Computed values

compound	symmetry	case	method	remark	result
(100) Ga5N2P2As surface	Imm2, orthorhombic	film thickness 3.6 Å	GGA-PBEsol	-	ionisation energy 4.63 eV
(010) Pd4Te surface	Fdd2, orthorhombic	film thickness 6.6 Å	vdW-DF-cx	doubtful: it includes the strain energy of another functional's geometry	surface energy σ 1.48 J m-2